Computed values

Al(CH3)3Cl* → Al(CH3)3* + Cl* on Ru(0001) / RPBE//rev-vdW-DF2 (remark: this method puts whole depositions too far uphill; a bond is so stretched that an adsorbate may be little more than its pieces) / reaction energy relative to isolated adsorbed species, without coadsorbate interactions 0.32 eV